DFT results

1. HfZr2SiO8 (I-42m), at 10 GPa: DFT (PBEsol) (remark: without LO-TO splitting) highest zone-center phonon 862 cm⁻¹